At the HSE level, a N–Si defect pair (N_i–Si_Hf) in m-hafnium dioxide (charge 0, spin 1/2, about C1 symmetry, nucleus: O with 1 Si at 1.85 Å and 3 Hf at 2.21 to 2.49 Å, 2.68 Å from the atom with the most spin) (remark: this charge is never the stable one) shows a ¹⁷O HFC principal value A_ii (lowest in magnitude) of -2.60 MHz, a ¹⁷O HFC principal value A_ii (second largest in magnitude) of -2.82 MHz, a ¹⁷O principal hyperfine coupling constant (largest in magnitude) of -9.75 MHz and a core spin-polarisation contribution to A_iso(¹⁷O) of 1.55 MHz. At the HSE level, a C–B defect pair (C_O–B_Si) in alpha-quartz silicon dioxide (space group No. 154) (charge -1, spin 1, about C1 symmetry, nucleus: O with 1 B at 1.47 Å and 1 Si at 1.58 Å, 2.53 Å from the atom with the most spin) shows a ¹⁷O HFC principal value A_ii (lowest in magnitude) of -0.26 MHz, a ¹⁷O HFC principal value A_ii (second largest in magnitude) of -1.01 MHz, a ¹⁷O principal hyperfine coupling constant (largest in magnitude) of -6.76 MHz and a core spin-polarisation contribution to A_iso(¹⁷O) of 1.75 MHz.